Simulation summary

r2SCAN gives the Ta-O pair (Ta on Ru's site and interstitial O) in Ru (P63/mmc) (96-site supercell, 3.13 Å apart, sharing 2 host neighbours, O beside 4 Ru) a minimum O-Ru distance of 1.88 Å.